| compound | system | method | remark | net Bader charge on the adsorbate [e] | work function change on adsorption [eV] | highest harmonic wavenumber of the adsorbate [cm-1] |
|---|---|---|---|---|---|---|
| HCO/Ir(111) with 1.2 EtCp nm⁻² preadsorbed | 1.61 nm² cell | rev-vdW-DF2 | - | -0.49 | 0.01 | 2911 |
| Rh(EtCp)(chd) adsorbed on Rh(211) precovered with 1.1 (EtCp) per nm² | 1.78 nm² cell, chd: 1,3-cyclohexadiene | rev-vdW-DF2 | an adsorbate's ring lies on the surface, and has nearly left its metal | -0.30 | -0.46 | 3136 |